Simulation summary

Q: What does PBEsol give for Sc<sub>2</sub>Co<sub>5</sub>IrB<sub>4</sub> [Cmmm] (remark: doubtful: the cell and its end members may not have kept one structure)?
A: The formation energy referenced to the P6/mmm phases of ScIr<sub>3</sub>B<sub>2</sub> and ScCo<sub>3</sub>B<sub>2</sub> is -0.226 meV atom⁻¹.

Task: estimate the PBEsol result for Pt<sub>2</sub>IrSi<sub>3</sub> [P4/mmm].
Answer: lowest zone-center optical phonon frequency (negative if imaginary) 35.34 cm-1

Task: estimate the PBEsol on HSE06 bands + spin-orbit coupling result for LiSnN [P6<sub>3</sub>mc].
Answer: isotropic average of the electron mobility at T = 300 K 135.6 cm² V⁻¹ s⁻¹, basal-plane component of the electron mobility tensor at 300 K 154.1 cm² V⁻¹ s⁻¹, μ<sub>e</sub> along c at 300 K 98.56 cm² V⁻¹ s⁻¹, p-type carrier mobility at 300 K (orientational average) 185.6 cm² V⁻¹ s⁻¹, 300 K ab-plane hole mobility μ<sub>h</sub> 190.6 cm² V⁻¹ s⁻¹ and hole mobility along the c axis at 300 K 175.5 cm² V⁻¹ s⁻¹

Task: estimate the r2SCAN result for B11 TiCu (+1.5% shear strain between [100] and [001]) (remark: without LO-TO splitting).
Answer: maximum zone-center phonon frequency (no LO-TO splitting) 313 cm-1

Task: estimate the r2SCAN result for K<sub>2</sub>Tl<sub>3</sub>InBr<sub>6</sub> [C2] (+1.5% biaxial strain in the (001) plane).
Answer: cell volume per atom 37.1 Å^3/atom

Task: estimate the LDA result for Mg<sub>2</sub>La<sub>2</sub>Ag<sub>3</sub>AuIn<sub>2</sub> [C2].
Answer: calculated band gap 0.00 eV

Q: What does PBEsol give for Mg<sub>3</sub>RhCd<sub>2</sub> [P4/mmm]?
A: The incompressibility is 68 GPa.

Task: estimate the HSE06 result for RbBaSrO6I [R3].
Answer: calculated band gap 4.02 eV

Q: What does PBEsol give for CaYZn<sub>4</sub> [Immm]?
A: The incompressibility is 62 GPa.

Q: What does PBEsol give for Ba<sub>3</sub>GeSn<sub>2</sub>O<sub>9</sub> [P-3m1]?
A: The incompressibility is 155 GPa.

Q: What does HSE06+BSE give for SbOF [P2<sub>1</sub>]?
A: The E<sub>b</sub> (lowest direct exciton) is 0.422 eV, the energy of the first bright exciton is 3.776 eV and the n(589 nm) with excitonic effects is 2.217.

Q: What does HSE06 give for Mn<sub>2</sub>Ge<sub>3</sub>S<sub>2</sub>Se<sub>3</sub> [R3m] (at 0.5 GPa) (remark: doubtful)?
A: The calculated band gap is 0.80 eV.

Q: What does GW (G0W0@HSE06) give for GeSi<sub>2</sub> [P-3m1] (-0.5% biaxial strain in the (0001) plane)?
A: The calculated band gap is 1.23 eV.

Task: estimate the HSE06 result for BaAg<sub>2</sub>Se<sub>2</sub> [P-3m1] (on the lattice of SrAg2Se2).
Answer: lowest zone-center optical phonon frequency (negative if imaginary) 50.60 cm-1

Task: estimate the r2SCAN result for Hf<sub>3</sub>C<sub>2</sub>N [I4/mmm].
Answer: cell volume per atom 12.1 Å^3/atom

Task: estimate the r2SCAN+D3(BJ)-ATM result for ordered Mg<sub>0.25</sub>Cd<sub>0.75</sub>Te [P3m1].
Answer: formation energy from the elements -0.66 eV atom⁻¹